Computed values

* tetragonal Ag8 Rh1 (space group I4/mmm, no. 139), (100)-oriented surface, 8.5 Å thick film: HSE calculated band gap 0.00 eV
* Al1 Co2 Ni1 Pt2, (010)-cut slab, around 7 Å in thickness, indices relative to the ordered structure's axes, outermost Al exchanged for Fe: r²SCAN calculated band gap 0.00 eV
* rhombohedral Mg2 Pt3 Sc2 (space group R-3m, no. 166), (11-20)-oriented surface, 9.1 Å thick film: HSE calculated band gap 0.00 eV
* Co2Ni8Zn (space group C2/m), (100) surface, 12.2 Å film: GGA-PBEsol calculated band gap 0.00 eV
* Pt3PdNi4 (space group P4mm), (110) surface, 9.5 Å film: HSE calculated band gap 0.00 eV
* Sc2SbBi (space group Pbcm), (010) surface, 10.8 Å film: r2SCAN+SOC calculated band gap 0.00 eV
* monoclinic Ag1 Cr1 Sr1 Te3 (space group P21/m, no. 11), (010)-oriented surface, 6.3 Å thick film: r²SCAN calculated band gap 0.00 eV
* monoclinic Bi1 Gd1 O4 (space group P21/c, no. 14), (001)-oriented surface, 7.7 Å thick film: GGA-PBEsol calculated band gap 0.46 eV
* orthorhombic Sb1 Zr1 (space group Cmcm, no. 63): mTASK calculated band gap 0.00 eV
* monoclinic Cu8 Li1 Zn5 (space group C2/m, no. 12): r²SCAN calculated band gap 0.00 eV
* monoclinic Lu4 S1 Se1 Te2 (space group P2/m, no. 10): HSE calculated band gap 0.00 eV
* Sn2Ge3C (space group Imm2), (100) surface, 7.8 Å film: HSE calculated band gap 0.56 eV
* monoclinic Ag1 S4 Sr1 Ta1 (space group P21/m, no. 11), (001)-oriented surface, 7.7 Å thick film: HISS+SOC calculated band gap 3.45 eV
* rhombohedral Hg1 Ir3 La2 (space group R-3m, no. 166): GGA-PBEsol calculated band gap 0.00 eV
* monoclinic Ba1 Ca1 Zn1 (space group C2/m, no. 12): HSE calculated band gap 0.00 eV
* Al1 Si2 Zr2, (100)-cut slab, around 8 Å in thickness, indices relative to the ordered structure's axes, outermost Al exchanged for Ga: N12-SX calculated band gap 0.00 eV